Within PBE+D3(BJ), trigonal Hf3ZrS3Se5 (P3m1) (+3.6% biaxial strain in the (0001) plane, other dimensions held) is found to have a m_e* of 0.59 m_e.
Ba2AlTaO6 (P4/mmm) was studied in DFT-PBEsol, where its volume equals 12.8 Å3/atom.
Within DFT-PBEsol, monoclinic Ru-Rh-Co-Al compound Ru3RhCo2Al6 (Cm) (-3.6% biaxial strain in the (001) plane) is found to have an E(ε) − E(0) of 49.96 meV per atom and a half-trace of the in-plane stress tensor (compression negative) of -18.73 GPa.
monoclinic tantalum niobium oxide TaNbO5 (Pm) (-1% uniaxial strain along [001]) was studied in DFT-PBEsol (remark: doubtful), where its m_e* equals 0.59 m_e.